GFN1-xTB (tight binding) gives CuAu-ordered Ga₀.₅Al₀.₅As in P-4m2 a shear modulus (Hill average) of 29.34 GPa and a Young's modulus (Hill average) of 76.00 GPa.

PET-OMat-S (machine-learned potential) predicts that orthorhombic Nb₂WTaO₈ in Pmmm (remark: doubtful: it relaxed to a cell whose proportions differ from the given one's by over 8%) has a shear modulus (Hill average) of 84.36 GPa and a Young's modulus (Hill average) of 223.3 GPa.

SevenNet-0 (machine-learned potential) predicts that rhombohedral Ru₂CoNiSi₈ in R-3m has a shear modulus (Hill average) of 4.82 GPa, a Young's modulus (Hill average) of 14.32 GPa, an elastic constant C11 of 148.3 GPa, an elastic constant C12 of 141.5 GPa, an elastic constant C13 of 149.9 GPa and an elastic constant C33 of 203.4 GPa.

PET-OMat-S (machine-learned potential) predicts that rhombohedral Ag₃NiAl₄ in R3 has a shear modulus (Hill average) of 11.59 GPa, a Young's modulus (Hill average) of 33.50 GPa, an elastic constant C11 of 119.8 GPa, an elastic constant C12 of 105.6 GPa, an elastic constant C13 of 78.90 GPa and an elastic constant C33 of 150.6 GPa.

PET-MAD-S 1.6 (machine-learned potential) gives Ga4Al3N3As4 in R3m a shear modulus (Hill average) of 46.31 GPa, a Young's modulus (Hill average) of 119.3 GPa, an elastic constant C11 of 145.1 GPa, an elastic constant C12 of 59.31 GPa, an elastic constant C13 of 57.43 GPa and an elastic constant C33 of 215.8 GPa.

PET-OMat-S (machine-learned potential) predicts that trigonal Ga₃Al₃N₃As₂P in P31m has a shear modulus (Hill average) of 45.82 GPa, a Young's modulus (Hill average) of 117.4 GPa, an elastic constant C11 of 138.7 GPa, an elastic constant C12 of 54.17 GPa, an elastic constant C13 of 53.18 GPa and an elastic constant C33 of 220.4 GPa.

DFT (PBEsol) predicts that tetragonal ordered Ba₀.₅Sr₀.₅Hf₀.₅Ti₀.₅O₃ in P4/nmm has a shear modulus (Hill average) of 109.4 GPa, a Young's modulus (Hill average) of 271.3 GPa, an elastic constant C11 of 314.6 GPa, an elastic constant C12 of 116.0 GPa and an elastic constant C13 of 89.59 GPa.

DFT (PBEsol) predicts that TiPtSi in F-43m has a shear modulus (Hill average) of 72.93 GPa, a Young's modulus (Hill average) of 192.6 GPa, an elastic constant C11 of 246.9 GPa, an elastic constant C12 of 144.2 GPa and an elastic constant C44 of 92.29 GPa.

DFT (PBE) gives Cd2SeTe in R3m a shear modulus (Hill average) of 13.98 GPa, a Young's modulus (Hill average) of 37.48 GPa, an elastic constant C11 of 61.34 GPa, an elastic constant C12 of 29.18 GPa and an elastic constant C13 of 26.09 GPa.

AM05 predicts that tetragonal SrCu₂S₂ in I4/mmm (on the lattice of BaCu2S2) has a shear modulus (Hill average) of 21.22 GPa, a Young's modulus (Hill average) of 56.56 GPa, an elastic constant C11 of 121.1 GPa, an elastic constant C12 of 10.19 GPa and an elastic constant C13 of 33.98 GPa.

GFN1-xTB (tight binding) gives GaAl5P3As3 in Cm a shear modulus (Hill average) of 33.38 GPa, a Young's modulus (Hill average) of 85.94 GPa, a Poisson's ratio (Hill average) of 0.287, a Vickers hardness (empirical estimate) of 5.041 GPa, a longitudinal speed of sound in a polycrystal of 5.797 km/s and a transverse speed of sound in a polycrystal of 3.168 km/s.

PET-OMat-S (machine-learned potential) gives trigonal ordered InP₀.₅As₀.₅ in P3m1 a shear modulus (Hill average) of 28.53 GPa, a Young's modulus (Hill average) of 72.47 GPa, an elastic constant C11 of 96.00 GPa, an elastic constant C12 of 33.17 GPa, an elastic constant C13 of 27.53 GPa and an elastic constant C33 of 104.1 GPa.

PET-OMat-S (machine-learned potential) gives MnFe3Co2Ni2 in Fmmm a shear modulus (Hill average) of 59.57 GPa, a Young's modulus (Hill average) of 159.7 GPa, a Poisson's ratio (Hill average) of 0.340, a longitudinal speed of sound in a polycrystal of 5.490 km/s, a transverse speed of sound in a polycrystal of 2.700 km/s and an elastic Debye temperature of 398.4 K.

r2SCAN+D3(BJ) predicts that trigonal ordered Ga₀.₅In₀.₅CuO₂ in P-3m1 has a shear modulus (Hill average) of 46.83 GPa, a Young's modulus (Hill average) of 127.7 GPa, an elastic constant C11 of 205.8 GPa, an elastic constant C12 of 93.02 GPa and an elastic constant C13 of 114.2 GPa.

DFT-LDA gives 2H-tin(IV) sulfide a shear modulus (Hill average) of 25.57 GPa, a Young's modulus (Hill average) of 63.71 GPa, an elastic constant C11 of 131.9 GPa, an elastic constant C12 of 36.01 GPa and an elastic constant C13 of 22.35 GPa.

SevenNet-l3i5 (machine-learned potential) predicts that cubic Ba₂TiRuO₆ in Fm-3m has a shear modulus (Hill average) of 84.52 GPa, a Young's modulus (Hill average) of 215.3 GPa, a Poisson's ratio (Hill average) of 0.274, a longitudinal speed of sound in a polycrystal of 6.454 km/s, a transverse speed of sound in a polycrystal of 3.601 km/s and an elastic Debye temperature of 504.6 K.